Compound & Space group & Theory & Formation energy [eV/atom] \\
\hline
tetragonal Sr₂ZrGeO₆ & I4/m & r2SCAN & -3.1 \\
orthorhombic MgPtSi & Pnma & PBE & -0.7 \\
trigonal CsCaYCl₆ & P312 & PBE & -2.4 \\
rhombohedral Sc₂Be₁₇ & R3̄m & PBE & -0.2 \\
CsMnP & P4/nmm & PBE & -0.4 \\
KYS2 & R-3m & PBE & -1.9 \\
orthorhombic YPt₄Al & Cmmm & r2SCAN & -1.1 \\
Ba2YF7 & Immm & r2SCAN & -4.3 \\
PdTlPb6 & I4/m & r2SCAN & -0.1 \\
Ca2CoO2Br2 & I4/mmm & r2SCAN+U+rVV10 & -2.3 \\
Mg3BN3 & P-6m2 & r2SCANh & -1.0 \\
monoclinic Ra₂LaNbO₆ & C2/m & HSE06 & -3.0 \\